Formula; Space group; Case; Method; Remark; Result
CaNb3O6(101); Immm; -; r²SCAN; on (101), next to Nb; "E_a(H2* dissociation, r2SCAN) 0.57 eV; E_a(H2(g) dissociative adsorption, r2SCAN) 0.489 eV; r2SCAN dissociative adsorption energy of H2 (adjacent fragments) -0.44 eV; r2SCAN transition-state energy for H2 dissociation 0.49 eV"
GaNdSi(112); I41md; -; r²SCAN; on the Si side of (112), next to Nd and Si; "E_a(H2* dissociation, r2SCAN) 0.52 eV; E_a(H2(g) dissociative adsorption, r2SCAN) 0.334 eV; r2SCAN transition-state energy for H2 dissociation 0.33 eV"
GeNTi2(10-10); P63/mmc; -; r²SCAN; on (10−10), next to Ti; "E_a(H2* dissociation, r2SCAN) 0.80 eV; E_a(H2(g) dissociative adsorption, r2SCAN) 0.59 eV; r2SCAN dissociative adsorption energy of H2 (adjacent fragments) 0.24 eV; r2SCAN transition-state energy for H2 dissociation 0.59 eV"
La4OZn2(100); Fd-3m; -; r²SCAN; on the La side of (100), next to La; "E_a(H2* dissociation, r2SCAN) 0.03 eV; r2SCAN transition-state energy for H2 dissociation -0.20 eV; r2SCAN dissociative adsorption energy of H2 (adjacent fragments) -2.04 eV"
Gd4Ni3C5; C2/m; (001) surface; r²SCAN; on (001), next to Gd; "E_a(H2* dissociation, r2SCAN) 0.16 eV; r2SCAN transition-state energy for H2 dissociation -0.08 eV"
Y3MgO; Pm-3m; (100) surface; r²SCAN; on the Y2O side of (100), nearest to Y; "E_a(H2* dissociation, r2SCAN) 0.25 eV; r2SCAN dissociative adsorption energy of H2 (adjacent fragments) -2.25 eV; r2SCAN transition-state energy for H2 dissociation -0.06 eV"
AgInMg2Se4(010); Cm; -; r²SCAN; on (010), next to In and Se; "E_a(H2* dissociation, r2SCAN) 0.88 eV; E_a(H2(g) dissociative adsorption, r2SCAN) 0.736 eV; r2SCAN dissociative adsorption energy of H2 (adjacent fragments) 0.48 eV; r2SCAN transition-state energy for H2 dissociation 0.74 eV"
Ba2BiF2(103); I4/mmm; -; r²SCAN; on (103), next to Ba and Bi; "E_a(H2* dissociation, r2SCAN) 0.49 eV; E_a(H2(g) dissociative adsorption, r2SCAN) 0.403 eV; r2SCAN transition-state energy for H2 dissociation 0.40 eV"
ErBiO3; R3c; (11-20) surface; r²SCAN; on (11−20), nearest to Er and O; "E_a(H2* dissociation, r2SCAN) 0.17 eV; r2SCAN transition-state energy for H2 dissociation -0.04 eV"
N5TaY4(001); I4; -; r²SCAN; on the Y4TaN4 side of (001), next to N and Y; "E_a(H2* dissociation, r2SCAN) 0.34 eV; E_a(H2(g) dissociative adsorption, r2SCAN) 0.216 eV; r2SCAN dissociative adsorption energy of H2 (adjacent fragments) -0.30 eV; r2SCAN transition-state energy for H2 dissociation 0.22 eV"
OTi3Zn(130); Cmcm; -; r²SCAN; on (130), next to Ti; "E_a(H2* dissociation, r2SCAN) 0.18 eV; r2SCAN transition-state energy for H2 dissociation -0.34 eV"
HgCd2S3; Cc; (010) surface; r²SCAN; on (010), next to Hg and S; "E_a(H2* dissociation, r2SCAN) 1.07 eV; E_a(H2(g) dissociative adsorption, r2SCAN) 1.004 eV; r2SCAN dissociative adsorption energy of H2 (adjacent fragments) 0.18 eV; r2SCAN transition-state energy for H2 dissociation 1.00 eV"
S2SeZn3(010); Cc; -; r²SCAN; on (010), next to Se and Zn; "E_a(H2* dissociation, r2SCAN) 1.18 eV; E_a(H2(g) dissociative adsorption, r2SCAN) 1.123 eV; r2SCAN dissociative adsorption energy of H2 (adjacent fragments) 1.02 eV; r2SCAN transition-state energy for H2 dissociation 1.12 eV"
güggenite (Cu2MgO3); -; (001) surface plane; r²SCAN; on (001), next to Cu and O; "E_a(H2* dissociation, r2SCAN) 1.13 eV; E_a(H2(g) dissociative adsorption, r2SCAN) 1.019 eV; r2SCAN transition-state energy for H2 dissociation 1.02 eV"
Mn6FeSnN2; P4/mmm; (100) surface; r²SCAN; on the Mn2FeSn side of (100), next to Fe; "E_a(H2* dissociation, r2SCAN) 0.03 eV; r2SCAN transition-state energy for H2 dissociation -0.17 eV"
AlB2-type calcium disilicide(10-11); -; -; r²SCAN; on (10−11), next to Ca and Si; "E_a(H2* dissociation, r2SCAN) 0.73 eV; E_a(H2(g) dissociative adsorption, r2SCAN) 0.624 eV; r2SCAN dissociative adsorption energy of H2 (adjacent fragments) -0.26 eV; r2SCAN transition-state energy for H2 dissociation 0.62 eV"
AsTeY2(10-14); R-3m; -; r²SCAN; on (10−14), next to Y; "E_a(H2* dissociation, r2SCAN) 1.12 eV; E_a(H2(g) dissociative adsorption, r2SCAN) 0.948 eV; r2SCAN dissociative adsorption energy of H2 (adjacent fragments) 0.46 eV; r2SCAN transition-state energy for H2 dissociation 0.95 eV"
CdMg2Te3(010); Cc; -; r²SCAN; on (010), next to Cd and Te; "E_a(H2* dissociation, r2SCAN) 1.49 eV; E_a(H2(g) dissociative adsorption, r2SCAN) 1.4 eV; r2SCAN dissociative adsorption energy of H2 (adjacent fragments) 1.29 eV; r2SCAN transition-state energy for H2 dissociation 1.40 eV"
ordered Mg0.25Hg0.25Zn0.5Se(102); I-42m; -; r²SCAN; on (102), next to Hg and Se; "E_a(H2* dissociation, r2SCAN) 1.35 eV; E_a(H2(g) dissociative adsorption, r2SCAN) 1.227 eV; r2SCAN dissociative adsorption energy of H2 (adjacent fragments) 0.45 eV; r2SCAN transition-state energy for H2 dissociation 1.23 eV"
N4TaTi4(001); I4/m; -; r²SCAN; on (001), next to Ti; "E_a(H2* dissociation, r2SCAN) 0.49 eV; E_a(H2(g) dissociative adsorption, r2SCAN) 0.355 eV; r2SCAN transition-state energy for H2 dissociation 0.36 eV"
ordered Zr0.75Ti0.25O2(001); I-42m; -; r²SCAN; on the second side of (001), next to O and Zr; "E_a(H2* dissociation, r2SCAN) 0.73 eV; E_a(H2(g) dissociative adsorption, r2SCAN) 0.635 eV; r2SCAN transition-state energy for H2 dissociation 0.63 eV"
Hg2MgTe3(010); Cc; -; r²SCAN; on (010), next to Hg and Te; "E_a(H2* dissociation, r2SCAN) 1.27 eV; E_a(H2(g) dissociative adsorption, r2SCAN) 1.191 eV; r2SCAN dissociative adsorption energy of H2 (adjacent fragments) 0.90 eV; r2SCAN transition-state energy for H2 dissociation 1.19 eV"
antipovite (Cu5O10P2); -; (001) surface plane; r²SCAN; on (001), next to Cu and O; "E_a(H2* dissociation, r2SCAN) 0.97 eV; r2SCAN dissociative adsorption energy of H2 (adjacent fragments) 0.56 eV; r2SCAN transition-state energy for H2 dissociation 0.85 eV"
AlGeZr2(010); P21/m; -; r²SCAN; on (010), next to Zr; "E_a(H2* dissociation, r2SCAN) 0.05 eV; r2SCAN transition-state energy for H2 dissociation -0.35 eV"
BiOSc2(100); P4/nmm; -; r²SCAN; on (100), next to Sc; "E_a(H2* dissociation, r2SCAN) 0.05 eV; r2SCAN transition-state energy for H2 dissociation -0.42 eV; r2SCAN dissociative adsorption energy of H2 (adjacent fragments) -2.05 eV"
SrCu9Sn4; I4/mcm; (001) surface; r²SCAN; on (001), next to Cu; "E_a(H2* dissociation, r2SCAN) 0.80 eV; E_a(H2(g) dissociative adsorption, r2SCAN) 0.715 eV; r2SCAN transition-state energy for H2 dissociation 0.72 eV"
Sc5GeTe5; C2/m; (010) surface; r²SCAN; on (010), next to Ge and Sc; "E_a(H2* dissociation, r2SCAN) 0.87 eV; E_a(H2(g) dissociative adsorption, r2SCAN) 0.686 eV; r2SCAN dissociative adsorption energy of H2 (adjacent fragments) 0.62 eV; r2SCAN transition-state energy for H2 dissociation 0.69 eV"
LaPt2Zn4(100); P42/mnm; -; r²SCAN; on (100), next to La, Pt and Zn; "E_a(H2* dissociation, r2SCAN) 0.57 eV; E_a(H2(g) dissociative adsorption, r2SCAN) 0.485 eV; r2SCAN dissociative adsorption energy of H2 (adjacent fragments) -0.44 eV; r2SCAN transition-state energy for H2 dissociation 0.49 eV"
Zr5Pb3Sn; P63/mcm; (10-10) surface; r²SCAN; on (10−10), next to Zr; "E_a(H2* dissociation, r2SCAN) 0.08 eV; r2SCAN dissociative adsorption energy of H2 (adjacent fragments) -1.45 eV; r2SCAN transition-state energy for H2 dissociation -0.20 eV"
Cu4Si2Y(010); Cmmm; -; r²SCAN; on (010), next to Si and Y; "E_a(H2* dissociation, r2SCAN) 0.20 eV; r2SCAN transition-state energy for H2 dissociation 0.00 eV; r2SCAN dissociative adsorption energy of H2 (adjacent fragments) -0.39 eV"
Mg4O5V(001); I4/m; -; r²SCAN; on (001), next to V; "E_a(H2* dissociation, r2SCAN) 0.92 eV; E_a(H2(g) dissociative adsorption, r2SCAN) 0.573 eV; r2SCAN dissociative adsorption energy of H2 (adjacent fragments) 0.41 eV; r2SCAN transition-state energy for H2 dissociation 0.57 eV"
Al3Ca7N2(100); Cmmm; -; r²SCAN; on (100), nearest to Ca; "E_a(H2* dissociation, r2SCAN) 0.04 eV; r2SCAN transition-state energy for H2 dissociation -0.02 eV"